DFT results

Calculations on Cs2ZnCl3F2 in Amm2 with DFT (r2SCAN) (remark: doubtful: the cell and its end members may not have kept one structure) yield a mixing energy relative to Cs2ZnF5 and Cs2ZnCl5 in the P4/mmm structure of -1.531 meV/atom.